Si(100)-(2×1):H with H–Si–Si–H dimers, O atom (in C2H4O2; bonded to H and C) of reacted acetic acid (inserted into a surface Si-Si bond), surface coverage 0.85 nm⁻² by r²SCAN+rVV10 (remark: other products may be lower) → oxygen–hydrogen bond length 0.97 Å, oxygen–carbon bond length 1.42 Å, height h above the top non-H atom of the adsorbate-free slab 1.8 Å